Simulation summary

compound & space group & system & method & remark & result \\
\hline
Al,Ti-codoped polar orthorhombic (Pca2_1) Hf0.5Zr0.5O2 with Al on 12.5% and Ti on 6.25% of the cation sites and compensating vacancies on 3.12% of the O sites & - & at zero stress, single quasirandom Hf13Zr13Al4Ti2O62 supercell without domain walls, tensor axes: 1 long axis, 3 along P (P = 0 in fluorite) & HSE06 & not checked against measurements; the polar phase is strongly distorted; a more distorted form of the stress-free polar phase is lower & piezoelectric constant d33,f of a clamped film (along c) -11.13 pm/V \\
amorphous In-Ga mixed oxide with a molar In-to-Ga ratio of 3:1 & - & O atom (bonded to 4 In; 3.56 Å from the defect) at interstitial H (charge -1; as a hydroxyl; nearest metals In at 2.7 Å, In at 2.7 Å, In at 2.7 Å, In at 2.8 Å and In at 2.9 Å) & LAK on r²SCAN geometries & such values missed their lab check; a learned potential made the glass; it may ionize in a larger cell; metals trap two of the electrons, and in HSE06 such forms are almost never as stable as charge +1 & quadrupole coupling C_Q of ¹⁷O -1.29 MHz \\
Cl-covered Mo(110) (3.6 Cl atoms per nm² on the terrace) & - & etch step *MoOCl3 + *Cl → MoOCl4(g) (the Mo is an adatom, and takes Cl from the terrace), surface area of 1.12 nm² per cell & r²SCAN+rVV10 & - & zero-point correction to the reaction energy (to the separated products) 0.00 eV \\
Cu cluster with 5 atoms on Ru(0001) & - & best structure from the search, no reaction with the substrate & RPBE & the same calculation in r2SCAN+rVV10 missed its lab check & binding energy per atom against isolated adatoms (positive if bound) 0.20 eV; energy to detach one atom as an isolated adatom 0.32 eV; energy per atom relative to the bulk metal 0.05 eV; binding energy per atom against free atoms (positive if bound) 2.98 eV; energy to split into adsorbed clusters of 3 and 2 atoms 0.42 eV \\
tetragonal (P42/nmc) HfO2 with Al on 3.12% of the cation sites and Nb on 3.12% of the cation sites & - & stress-free, one quasi-random Hf30AlNbO64 cell & PBEsol & the same calculation in r2SCAN+rVV10 missed its lab check; the tetragonal cell has distorted in this method & energy relative to the polar Pca21 phase 49.5 meV per formula unit \\
aqueous Hf(OH)2F-OHf(OH)3 + H2O2 reaction (Hf–O cleaved, etchant O–O bond preserved, HfO2 cluster model) & - & 3 extra explicit H2O, [etchant] = 1 M, incoming ligand coordinates to the metal first & ωB97M-V/SMD//B3LYP-D4 & this method missed its lab check; no saddle was found, so a constrained structure stands in for it; includes the metal's uptake of water; the metal may hold too few waters; forms with a further bridge, which can be much lower, were left out & Gibbs energy of the first transition state relative to the separated reactants (Hf-O forms, 25 °C) -48.9 kJ/mol \\
RuAl & Pm-3m & free-standing 1.05 nm thick (110) film, 5 atomic layers, with 7.9 Cl atoms/nm² adsorbed in an ordered layer on the top face, 300 K, current along [001] & PBEsol on rescaled r²SCAN geometries & not checked against measurements; functionals differ widely on its moments; the adsorbed atoms are so close that they probably repel and overlap & ballistic conductance per width (Fermi level shifted by -0.2 eV) 17.7 G₀/nm; ballistic conductance per width (Fermi level shifted by -0.1 eV) 17.2 G₀/nm; ballistic conductance per width (Fermi level shifted by +0.1 eV) 14.3 G₀/nm; ballistic conductance per width (Fermi level shifted by +0.2 eV) 11.2 G₀/nm \\
an isolated pair of neutral La atoms & - & lowest electronic state found, relative to the separate atoms & scalar-relativistic PBE0 & not checked against measurements & interaction energy (0.8 Å apart) 779.1 eV; interaction energy (0.9 Å apart) 495.2 eV; interaction energy (1 Å apart) 328.1 eV; interaction energy (1.1 Å apart) 225.3 eV; interaction energy (1.2 Å apart) 157.8 eV; interaction energy (1.3 Å apart) 111.3 eV \\